La3 O18 Si6 V1 [No. 1]
functional: r²SCAN
remark: the magnetic order is undecided
net magnetic moment: 0.07 μB per atom

Sr3Ag2In9 [Immm]
functional: r²SCAN
net magnetic moment: 0.00 μB per atom

Co3 Ga1 Mn2 [No. 65]
functional: r²SCAN
net magnetic moment: 1.40 μB per atom

Cd8 Mg3 Pb1 Te12 [No. 1]
functional: HSEsol
net magnetic moment: 0.00 μB per atom

Al7 O44 Sc1 Te16 [No. 1]
functional: r²SCANh
net magnetic moment: 0.00 μB per atom

Bi7 In1 O72 V24 [No. 5]
functional: r²SCAN
net magnetic moment: 0.00 μB per atom

Hf3 N4 Y1 [No. 166]
functional: r²SCAN
net magnetic moment: 0.00 μB per atom

Al2 Li1 Rh1 [No. 225]
functional: r²SCAN
net magnetic moment: 0.00 μB per atom

As1 Mg1 P1 Si1 [No. 24]
functional: r²SCAN
net magnetic moment: 0.00 μB per atom

Ba1 In6 Rh1 [No. 123]
functional: r²SCAN
net magnetic moment: 0.00 μB per atom

SrIn2O4 [Pnma]
functional: r²SCAN
net magnetic moment: 0.00 μB per atom

Al1 Fe5 Mn2 [No. 139]
functional: r²SCAN
net magnetic moment: 1.55 μB per atom

La1 Nb1 O4 [No. 36]
functional: r²SCAN
net magnetic moment: 0.00 μB per atom

Ac2 Sn3 [No. 2]
functional: r²SCAN
net magnetic moment: 0.00 μB per atom

Sr(VO)2(PO4)2 [Fdd2]
functional: HSE06
remark: the magnetic order is undecided
net magnetic moment: 0.13 μB per atom

TaAsO4 [Pnna]
functional: HSE06
net magnetic moment: 0.00 μB per atom

La4 P3 Se1 [No. 65]
functional: r²SCAN+rVV10
net magnetic moment: 0.00 μB per atom

Sr2SeS [R-3m]
functional: r²SCAN+rVV10
net magnetic moment: 0.00 μB per atom

Ca1 Fe3 O12 Ti4 [No. 204]
functional: r²SCAN+U
remark: the magnetic order is undecided
net magnetic moment: 0.60 μB per atom

Nd5SnTe5 [C2/m]
functional: r²SCAN+rVV10
remark: 4f moments left out
net magnetic moment: 0.00 μB per atom

Cd15 Hg16 O16 Se16 Tc1 [No. 1]
functional: r²SCAN
net magnetic moment: 0.03 μB per atom

La4 Li1 O8 Rh1 [No. 65]
functional: r²SCAN
net magnetic moment: 0.00 μB per atom

Co1 Cu2 O5 Si1 [No. 12]
functional: r²SCAN+U
net magnetic moment: 0.00 μB per atom

HfRhCu2 [F-43m]
functional: r²SCAN+rVV10
net magnetic moment: 0.00 μB per atom